We ran HSE06 on r²SCAN geometries on an O atom (neighbours Ga at 1.88 Å (which has 4 O), In at 2.11 Å (3 O), In at 2.23 Å (6 O), In at 2.47 Å (6 O); 3.99 Å from the defect) at an O vacancy holding one H (charge 0; as H on metal; the missing O was bonded to 2 In and 2 Ga; nearest metals Ga at 1.9 Å, Ga at 2.1 Å, In at 2.2 Å, In at 2.6 Å and Ga at 3.4 Å) in amorphous In-Ga-O with In:Ga = 2:1 (remark: not checked against measurements; a learned potential made the glass; the structure isn't a minimum in HSE06; it may ionize in a larger cell; this form is never the stable one in HSE06) and found that its ¹⁷O isotropic hfcc is -49.3 MHz, its ¹⁷O hyperfine coupling A$_{xx}$ (smallest-magnitude principal value) is -39.9 MHz, its ¹⁷O HFC tensor principal value of intermediate magnitude is -40.1 MHz and its largest-magnitude ¹⁷O A-tensor principal component is -67.9 MHz.
We ran ωB97M-V//r²SCAN+rVV10 on the ligand transfer O* + GeF4 → O-GeF3* + F*, which hands F to a top Mg atom (originally bonded to 5 O) on clean (100) surface of MgO (surface unit cell of 1.41 nm²) (remark: not checked against measurements; a lower path may exist; the saddle may be that of another motion) and found that its intrinsic activation energy (relative to the adsorbed reactant) is 2.23 eV, its TS energy relative to separated reactants is -0.11 eV and its E$_{b}$,rev is 0.03 eV.
We ran rev-vdW-DF2 with HSE06 band edges on Re on Ga's site in Ga7AlAs8 (F-43m) (an ordered alloy, on the 4a site with 4 As neighbours at a mean 2.46 Å, with the pure elements as reservoirs) (remark: not checked against measurements) and found that its ΔH$_{f}$ (E$_{F}$ = E$_{VBM}$ + E$_{g}$/2) is 3.13 eV and its q minimizing the formation energy E$_{f}$(q) at E$_{F}$ = E$_{g}$/2 above the VBM is 0.00 e.
When C on O's site next to interstitial Li in alpha-quartz SiO2 (P3221) (net spin 1 μB at charge +2 and 2 μB at charge +1, in a metastable form at charge +2) is calculated with DD-r²SCAN (remark: one charge is never the lowest (negative U); it has rearranged away from the named sites; the pair isn't bound at some charges; such values missed their lab check), the Franck–Condon shift d$_{FC}$ in charge state +2, from the geometry of charge state +1 is 1.80 eV and the Franck–Condon shift d$_{FC}$ in charge state +1, from the geometry of charge state +2 is 1.17 eV.